revTPSS predicts that orthorhombic Sr2AcYO4I2 [Amm2] (remark: doubtful) has a hole effective mass (harmonic mean over directions) of 1.804 m_0.
HSE gives monoclinic Sr2PdGe2 [C2/m] a calculated VBM–CBM gap of 0.00 eV.
rev-vdW-DF2 predicts that an isolated sheet of monoclinic Sb6S4Te5 [C2/m] (2 layers) has a calculated E_g (direct) of 0.548 eV.
HISS predicts that Ir4Pt4CuNi5 [P-1] has a DOS within ~0.4 eV of E_F of 0.431 states/eV per atom, a spin polarization ratio near the Fermi energy of -5.65 % and a highest spin magnetic moment among all atomic sites of 1.391 Bohr magnetons.
GGA-PBEsol gives a (0001) film of Ir2In3 (about 11 Å thick, with Ga for the outermost In) a DOS within ~0.2 eV of E_F of 0.510 states/eV per atom.
r2SCAN+SOC predicts that monoclinic ordered Sn0.125Si0.875 [P2_1/m] has a DOS within ~0.4 eV of E_F of 0.115 states/eV per atom.
LDA gives orthorhombic CoB [Pnma] a DOS within ~0.4 eV of E_F of 0.390 states/eV per atom.
GGA-PBEsol gives a silver atom occupying an iron lattice site in monoclinic MnFe2Co3Ni6 [P2/m] (1 in 4) a lattice constant a of 4.971 Å, a lattice parameter b of 3.498 Å, a length of lattice vector c of 7.871 Å, a ⟨d_NN⟩ (dopant site, 12-fold coordination) of 2.539 Å and a ΔV_atom/V_atom of 2.198 %.
r²SCAN gives a silver atom occupying a platinum lattice site in tetragonal Co4Pt4Ni [I4/mmm] (1 in 12) a DOS within ~0.4 eV of E_F of 0.852 states/eV per atom, a spin polarization ratio near the Fermi energy of -55.96 %, a total spin magnetic moment of the cell of 29.41 Bohr magnetons and a highest spin magnetic moment among all atomic sites of 2.044 Bohr magnetons.
LDA gives tetragonal Ag2CuAlSe4 [I-4] a DOS within ~0.4 eV of E_F of 0.587 states/eV per atom.
r²SCAN gives a sulfur atom occupying an oxygen lattice site (site 2 of 3) in monoclinic Pd4AgO8 [C2/m] (1 in 16) an energy of substitution of 0.28 eV.
ωB97X predicts that monoclinic Ag2SiS3 [P2_1/c] has a calculated VBM–CBM gap of 7.34 eV.
rev-vdW-DF2 predicts that a (010) slab of orthorhombic Pd5Ag [Cmmm] (17.6 Å film) (remark: doubtful: it includes the strain energy of another functional's geometry) has a surface energy of 1.90 J/m^2.
PET-OMat-S (machine-learned potential) predicts that Co substituting for Mn in Mn3Al10 [P63/mmc] (1 in 6) has an energy of substitution of -0.40 eV.
rev-vdW-DF2 predicts that an isolated sheet of monoclinic ordered Zr0.5Ti0.5S2 [P2/m] (2 layers) has an energy of cleavage of 0.36 J/m^2.
r2SCAN+SOC predicts that a (110) slab of tetragonal Ru3RhAl4 [P4/mmm] (6.3 Å film) has a DOS within ~0.2 eV of E_F of 0.708 states/eV per atom.
HSE predicts that a (11-20) slab of rhombohedral AcCuF6 [R-3m] (7.1 Å film) has an average distance from each atom to its closest neighbor of 1.981 Å, a film thickness t from the outermost nuclear positions of 6.162 Å and a minimum atomic pair distance r_min of 1.869 Å.
LDA predicts that Au substituting for Mg (14-fold site) in Ba4Mg3Ag [P4/mmm] (1 in 12) (remark: doubtful: it includes the strain energy of another functional's geometry) has an energy of substitution of -0.94 eV.
LDA predicts that the (0001) surface of Co [P6/mmm] (5.6 Å film) has a net magnetization of 1.66 μB per atom.
HSE predicts that Y4Ir3Au [P4/mmm] has a ΔH_f of -0.91 eV atom⁻¹.
GGA-PBEsol gives a (001) slab of orthorhombic KZrF5 [Immm] (13.7 Å film) a surface energy of 0.15 J/m^2.
r²SCAN predicts that hexagonal VSn [P6/mmm] has a cell volume per atom of 19.7 A^3/atom.
HSE predicts that Ir substituting for Co in Nb3Co [Pm-3n] (1 in 8) has a DOS within ~0.4 eV of E_F of 0.571 states/eV per atom.
HSE03 gives beta1-Cu3Al a DOS within ~0.4 eV of E_F of 0.235 states/eV per atom.